Calculated properties

r2SCAN+rVV10 gives RbNbSe3 (space group Cmc21) a mean Bader charge (Rb) of 0.83 e, a mean Bader charge (Nb) of 1.70 e and a mean Bader charge (Se) of -0.84 e.

DFT (r2SCAN) predicts that HfPtGa (space group P-62c) has a mean Bader charge (Hf) of 1.82 e, a mean Bader charge (Pt) of -1.94 e and a mean Bader charge (Ga) of 0.12 e.

DFT (r2SCAN) gives Zn$_3$Ag$_4$Sr$_2$ (space group Fmmm, No. 69) a mean Bader charge (Sr) of 1.33 e, a mean Bader charge (Ag) of -0.52 e and a mean Bader charge (Zn) of -0.19 e.

DFT (r2SCAN) predicts that SmMn$_2$Ge$_2$ (space group I4/mmm) has a mean Bader charge (Sm) of 1.55 e, a mean Bader charge (Mn) of 0.42 e and a mean Bader charge (Ge) of -1.19 e.

DFT (r2SCAN) predicts that MoV$_2$Ta (space group P4/mmm, No. 123) has a mean Bader charge (Ta) of -0.21 e, a mean Bader charge (V) of 0.46 e and a mean Bader charge (Mo) of -0.71 e.

DFT (r2SCAN) predicts that HfGa2Ge (space group I4/mmm) has a mean Bader charge (Hf) of 1.37 e, a mean Bader charge (Ga) of -0.26 e and a mean Bader charge (Ge) of -0.85 e.

DFT (r2SCAN) gives Al$_3$Ag$_2$IrZrHf$_2$ (space group Amm2, No. 38) a mean Bader charge (Hf) of 1.59 e, a mean Bader charge (Zr) of 1.57 e, a mean Bader charge (Ir) of -4.21 e, a mean Bader charge (Ag) of -2.41 e and a mean Bader charge (Al) of 1.42 e.

DFT (r2SCAN) predicts that Ga$_5$Zn$_2$Ag$_2$ (space group P-1, No. 2) has a mean Bader charge (Ag) of -0.37 e, a mean Bader charge (Zn) of 0.17 e and a mean Bader charge (Ga) of 0.08 e.

DFT (r2SCAN) predicts that CdCaSi$_2$O$_6$ (space group P-1, No. 2) has a mean Bader charge (Ca) of 1.64 e, a mean Bader charge (Cd) of 1.39 e, a mean Bader charge (Si) of 3.32 e and a mean Bader charge (O) of -1.61 e.

DFT (r2SCAN) gives Ti8CN3 (space group C2/m) a mean Bader charge (Ti) of 0.98 e, a mean Bader charge (C) of -2.10 e and a mean Bader charge (N) of -1.88 e.

r2SCAN+rVV10 gives Sr2OIBr (space group C2/m) a mean Bader charge (Sr) of 1.55 e, a mean Bader charge (O) of -1.49 e, a mean Bader charge (I) of -0.80 e and a mean Bader charge (Br) of -0.81 e.

r2SCAN+rVV10 gives IrLaBr (space group P-3m1, No. 164) a mean Bader charge (La) of 1.75 e, a mean Bader charge (Ir) of -1.02 e and a mean Bader charge (Br) of -0.72 e.